Computed values

When the reaction Hf(NMe2)4 → HfC8H24N4(H)* (in which the surface's O-H bond parts, with what it took from the surface in brackets; Hf(NMe2)4 = tetrakis(dimethylamido)hafnium) at a full inhibitor layer of dichlorodimethylsilane (bound by SiMe2Cl2 + H* → SiC2H6Cl* + HCl; 3.3 per nm²) on a-HfO2 with an OH site density of 6.7 sites/nm² (at a gas pressure of 10 Pa, in a 1.19 nm² simulation cell) is calculated with transition-state theory on ωB97M-V//r2SCAN+rVV10 (remark: not checked against measurements; one patch of a glass that a learned potential made; the product can fall back, so it assumes a further step that takes 1 s; with estimated vibrations), the log₁₀ of the net reaction rate per surface site (s⁻¹) at 150 °C, side reactions ignored is -16.2, the log₁₀ of the net reaction rate per surface site (s⁻¹) at 250 °C, side reactions ignored is -17.1 and the log₁₀ of the net reaction rate per surface site (s⁻¹) at 350 °C, side reactions ignored is -17.7.

We ran transition-state theory on rev-vdW-DF2//r2SCAN+rVV10 on the reaction [C4H9S]* + WOCl4 → Cl* + [C4H9S]WOCl3* at a full inhibitor layer of butanethiol (bound by BuSH → C4H9S* + ½ H2; 5.6 per nm²), less one molecule per cell, on pristine TiN(100) (at a gas pressure of 10 Pa, in a 1.78 nm² simulation cell) (remark: not checked against measurements; from a constrained structure, not a true saddle; other bonds change too; the adsorbed precursor is ionized, so this holds only at about one per cell; the product can fall back, so it assumes a further step that takes 1 s; the reference layer relaxed to a lower form; the top may be a constrained point on the way into the layer; with estimated vibrations) and found that its log₁₀ of the net reaction rate per surface site (s⁻¹) at 250 °C, side reactions ignored is -3.9, its log₁₀ of the net reaction rate per surface site (s⁻¹) at 400 °C, side reactions ignored is -6.2 and its log₁₀ of the net reaction rate per surface site (s⁻¹) at 550 °C, side reactions ignored is -7.6.

We ran transition-state theory on HSE06-D3(BJ)//r2SCAN+rVV10 on the reaction Ru(cymene)(chd·H)* + H2 → RuH(cymene)(chd·H)* + H* (with that H on an atom that held the fragment) on a-SiO2 (4.1 OH nm⁻²) bearing O-Ru(cymene)(chd·H)* from O-H* + Ru(cymene)(chd) → O-Ru(cymene)(chd·H)* (at a gas pressure of 10 Pa, in a 1.45 nm² simulation cell) (remark: not checked against measurements; a by-product's leaving isn't counted; a lower path may exist; a product has no bond to the surface, and might desorb; one patch of a glass that a learned potential made; other bonds change too; the precursor's own reaction is doubtful; the product can fall back, so it assumes a further step that takes 1 s; the slab has a lower form) and found that its log₁₀ of the net reaction rate per surface site (s⁻¹) at 150 °C, side reactions ignored is -8.5, its log₁₀ of the net reaction rate per surface site (s⁻¹) at 250 °C, side reactions ignored is -6.3, its log₁₀ of the net reaction rate per surface site (s⁻¹) at 350 °C, side reactions ignored is -5.2 and its log₁₀ of the net reaction rate per surface site (s⁻¹) at 450 °C, side reactions ignored is -5.7.

When the reaction HfCp2Cl2 → Hf(C5H5)2Cl* + Cl* (HfCp2Cl2 = dichlorobis(cyclopentadienyl)hafnium) at a full inhibitor layer of butanethiol (bound by BuSH → C4H9S* + ½ H2; 6.1 per nm²), less one molecule per cell, on bare W(110) surface (at a gas pressure of 10 Pa, in a 1.48 nm² simulation cell) is calculated with transition-state theory on optB88-vdW//r2SCAN+rVV10 (remark: not checked against measurements; a product has no bond to the surface, and might desorb; from a constrained structure, not a true saddle; its electronic state is in doubt; the product can fall back, so it assumes a further step that takes 1 s; the reference layer relaxed to a lower form; with estimated vibrations), the log₁₀ of the net reaction rate per surface site (s⁻¹) at 150 °C, side reactions ignored is -19.9, the log₁₀ of the net reaction rate per surface site (s⁻¹) at 250 °C, side reactions ignored is -19.0 and the log₁₀ of the net reaction rate per surface site (s⁻¹) at 350 °C, side reactions ignored is -18.3.

We ran transition-state theory on rev-vdW-DF2//r2SCAN+rVV10 on the reaction Co(CO)3(NO) → O* + C3CoNO3* on bare Cu(111) (0.88 nm² cell, gas at 10 Pa) (remark: this method missed its lab check on sticking probabilities; the product can fall back, so it assumes a further step that takes 1 s) and found that its log₁₀ of the net reaction rate per surface site (s⁻¹) at 150 °C, side reactions ignored is -4.1, its log₁₀ of the net reaction rate per surface site (s⁻¹) at 250 °C, side reactions ignored is -3.7, its log₁₀ of the net reaction rate per surface site (s⁻¹) at 350 °C, side reactions ignored is -4.9 and its log₁₀ of the net reaction rate per surface site (s⁻¹) at 450 °C, side reactions ignored is -6.2.